DFT-r2SCAN predicts that BiTlS₂ [No. 166] has a density of 7.26 g cm⁻³, an energy relative to the most stable decomposition products of -24 meV per atom and a cohesive energy Ec of 3.06 eV/atom. DFT-r2SCAN predicts that Al₄NiY [No. 63] has a density of 4.15 g cm⁻³, an energy relative to the most stable decomposition products of -3 meV per atom, a cohesive energy Ec of 4.44 eV/atom and a density of states at the Fermi energy of 0.32 per eV per atom. r²SCAN+rVV10 gives Be₃SrO₄ [No. 190] a density of 3.67 g cm⁻³, an energy relative to the most stable decomposition products of -4 meV per atom and a cohesive energy Ec of 6.16 eV/atom. DFT-r2SCAN predicts that FeAgF₄ [No. 146] has a density of 4.97 g cm⁻³ and a cohesive energy Ec of 3.97 eV/atom. DFT-r2SCAN gives FeRbF₄ [No. 127] a density of 3.91 g cm⁻³ and a cohesive energy Ec of 4.30 eV/atom. DFT-r2SCAN gives Ni₄Ti₃Hf [No. 6] a density of 8.16 g cm⁻³, an energy relative to the most stable decomposition products of 13 meV per atom, a cohesive energy Ec of 5.29 eV/atom and a density of states at the Fermi energy of 0.57 per eV per atom. DFT-r2SCAN predicts that Mn3O2(SO4)2 [P-1] has a density of 3.62 g cm⁻³ and a cohesive energy Ec of 4.65 eV/atom. DFT-PBE predicts that SnBaAs₂ [No. 122] (nonmagnetic calculation) has a density of 5.19 g cm⁻³ and a cohesive energy Ec of 3.33 eV/atom. DFT-r2SCAN predicts that α-quartz SiO2 [P3221] (no spin) has a density of 2.64 g cm⁻³ and a cohesive energy Ec of 6.47 eV/atom. Experimentally, SiO2 (α-quartz (low quartz), P3121) has a density of 2.65 g/cm³. Experimentally, SiO2 (α-quartz, P3121) has a cohesive energy of 1857 kJ/mol (298 K, atomisation enthalpy at 25 °C). r²SCAN+rVV10 predicts that SnICl [No. 62] has a density of 4.46 g cm⁻³, an energy relative to the most stable decomposition products of 40 meV per atom and a cohesive energy Ec of 2.93 eV/atom. DFT-r2SCAN gives Zr₂BaRaO₆ [No. 225] a density of 7.06 g cm⁻³, an energy relative to the most stable decomposition products of 1 meV per atom and a cohesive energy Ec of 6.75 eV/atom. r²SCAN+D4 gives N₂S₃Cl₂ [No. 1] a density of 1.97 g cm⁻³ and an energy relative to the most stable decomposition products of 333 meV per atom.